DFT results

When tetragonal Fr4PtS (francium platinum sulfide) in P4/mmm, #123 is calculated with r2SCAN meta-GGA, the electron eff. mass (ab plane) is 0.32 m0 and the electron effective mass along c is 0.41 m0. When triclinic Eu2GeRuO8 in P1, #1 is calculated with r2SCAN meta-GGA, the electron effective mass at 8° from the b axis is 23 m0 and the electron effective mass at 8° from the a axis is 50 m0.